Computed values

compound, case, method, remark, result
Ru(0001) with one hcp-bound O atom per four top-layer Ru atoms (2×2 periodicity), "surface Ru atom (bonded to H and 9 Ru; 1.2 Å below the adsorbate-free surface's top heavy atom) beside intact adsorbed NEt3, surface concentration Γ = 0.99 nm⁻²", r2SCAN ΔSCF on r2SCAN+rVV10 geometries, "its lab check passed, but had no case like this", Ru 3d5/2 XPS peak position on a Fermi-referenced binding-energy scale calibrated with one measured line 279.54 eV; ΔBE(Ru 3d5/2) vs. the substrate peak -0.45 eV; Ru 3d5/2 initial-state shift vs. the substrate line -0.42 eV; final-state contribution to the Ru 3d5/2 core-level shift relative to the substrate peak -0.03 eV
bare (110) face of RuAl, "surface Ru atom (bonded to 6 Al and 4 Ru, and to 2 C of the adsorbate; 0.2 Å above the adsorbate-free surface's top heavy atom; one of 2 alike) beside reacted Cr(CO)6 (split into C5CrO5 (on Al and Ru) and CO (on Al and Ru)), surface concentration Γ = 1.00 nm⁻²", PBEsol ΔSCF on r2SCAN+rVV10 geometries, "its lab check passed, but had no case like this; its calibration, in a metal, may not carry over; other products may be lower", Ru 3d5/2 XPS peak position on a Fermi-referenced binding-energy scale calibrated with one measured line 279.16 eV